When cubic YN(100) grown on orthorhombic ScAlN₂(010) [wurtzite (10-10)] is calculated with r2SCAN+rVV10, the work of separation is 1.28 J/m², the shortest distance across is 2.31 Å and the interface dipole is 0.209 eV.

We ran r²SCAN on the (021) face of ZrNi₂Be₃ in Cmmm, No. 65 (no spin) and found that its work function is 4.46 eV.